Computed values

We ran ωB97M-V//ωB97X-D3(BJ) on the gas-phase addition reaction between Ta((CH3)3CN)(N(CH3)2)3 and SiH2Cl2 that gives Ta(SiH2ClNC(CH3)3)(N(CH3)2)3Cl (remark: not checked against measurements) and found that its enthalpy change at 298 K from the separated reactants to the singlet activated complex of step 2 of 2 is -6.2 kJ/mol.